DFT results

Within harmonic transition-state theory on optB88-vdW//rev-vdW-DF2, the decomposition of surface-bound O₃ to surface-bound O₂ and O on Ru(0001) already carrying 5.9 O adatoms per nm² (1.02 nm² cell) (remark: the same calculation in rev-vdW-DF2 missed its lab check on clean surfaces' barriers; no saddle, as the path falls straight to the products; may be too fast, as any rise to the separated fragments isn't counted; a reactant or product has no intact minimum) is found to have a log₁₀(k_−1/s⁻¹), reverse step, per site with θ = 1 for each reacting adsorbate, T = 300 °C of -7.8.
Within harmonic transition-state theory on rev-vdW-DF2, SiCl₃OC(CH₃)(CHC(CH₃)(O))(a) fragmentation to acac(a) + SiCl₃(a) on (011)-oriented PtSi with a terminating layer of Si (axes chosen so that b < a < c) (acac: acetylacetonate) (remark: this method missed its lab check on barriers; only an estimate, as no saddle converged) is found to have a log₁₀(k_−1/s⁻¹), reverse step, per site with θ = 1 for each reacting adsorbate, T = 300 °C of -0.7 and a log10 of the reaction probability per gas-surface collision at 300 °C of 0.0.
the reaction NH* → H* + N* on Rh(111) precovered with 13.9 F per nm² (1.01 nm² cell) was studied in harmonic transition-state theory on rev-vdW-DF2 (remark: this method missed its lab check on clean surfaces' barriers; an adsorbed atom has sunk below the surface), where its log₁₀(k_−1/s⁻¹), reverse step, per site with θ = 1 for each reacting adsorbate, T = 300 °C equals 5.9.
the elementary step cyclo[CH₂CH₂CH₂CH₂CH₂]* → cyclo[CH₂CH₂CH₂CH₂CH]* + H* on the Ir(211) surface was studied in harmonic transition-state theory on RPBE//rev-vdW-DF2, where its log₁₀(k_−1/s⁻¹), reverse step, per site with θ = 1 for each reacting adsorbate, T = 300 °C equals 3.7 and its log10 of the reaction probability per gas-surface collision at 300 °C equals -10.3.
Within harmonic transition-state theory on rev-vdW-DF2, the reaction HCOOH* → HCO* + OH* on Mo(110) precovered with 2.7 CH2CHCH2 per nm² (1.12 nm² cell) (remark: this method missed its lab check on clean surfaces' barriers; may be too fast, as any rise to the separated fragments isn't counted) is found to have a log₁₀(k_−1/s⁻¹), reverse step, per site with θ = 1 for each reacting adsorbate, T = 300 °C of -2.9.
Al(CH₃)₃I* → Al(CH₃)₂I* + CH₃* on Cu(111) was studied in harmonic transition-state theory on optB88-vdW//rev-vdW-DF2 (remark: the same calculation in rev-vdW-DF2 missed its lab check on barriers), where its log₁₀(k_−1/s⁻¹), reverse step, per site with θ = 1 for each reacting adsorbate, T = 300 °C equals 4.1.
Within harmonic transition-state theory on optB88-vdW//rev-vdW-DF2, the reaction SiH* → H* + Si* on Ni-terminated δ-Ni2Si(100) (axes b < a < c) (remark: the same calculation in rev-vdW-DF2 missed its lab check on barriers; the surface itself rearranges) is found to have a log₁₀(k_−1/s⁻¹), reverse step, per site with θ = 1 for each reacting adsorbate, T = 300 °C of 10.8.
SiF₂I₂(a) → SiF₂I(a) + I(a) on the Si-terminated (112) face of the tetragonal polymorph of MoSi₂ was studied in harmonic transition-state theory on RPBE//rev-vdW-DF2, where its log₁₀(k_−1/s⁻¹), reverse step, per site with θ = 1 for each reacting adsorbate, T = 300 °C equals -3.9 and its log10 of the reaction probability per gas-surface collision at 300 °C equals -10.3.